Simulation summary

Ge-H scission in the germanium cluster model Ge(GeH<sub>3</sub>)<sub>3</sub>-H by H2O, assisted by NH<sub>3</sub>, in water (adduct-free direct pathway, 1 M etchant, 3 added explicit waters) was studied in PBE0-D3(BJ)/SMD//B3LYP-D4 (remark: this method missed its lab check), where its Gibbs free energy of the reactant complex relative to the separated reactants at 25 °C equals 23.5 kJ/mol, its Gibbs energy of activation Δ‡G from separated reactants (germanium–oxygen bond formation, germanium–hydrogen bond cleavage and hydrogen transfer, T = 25 °C) equals 136.1 kJ/mol and its free energy of the product complex with respect to the isolated reactants at 25 °C equals 32.6 kJ/mol.
The etch step (*O)2Si(OH)2 + HF(g) + H2O(g) → (*O)SiF(OH)2 + *OH + H2O(g) (HF breaking the Si-O back bond, with H2O as the proton's relay) on OH-terminated a-SiO<sub>2</sub>, 4.1 OH/nm² (site with one Si atom initially bonded to four O atoms (1.60, 1.63, 1.64, 1.64 Å), 1.45 nm² surface cell) was studied in ωB97M-V//r2SCAN+rVV10 with a CCSD(T) cluster correction (remark: not checked against measurements; a better way to the gas may need less; one patch of a glass that a learned potential made; one site of one small amorphous model; the surface is metastable, as it has a lower form), where its product desorption energy equals 0.60 eV.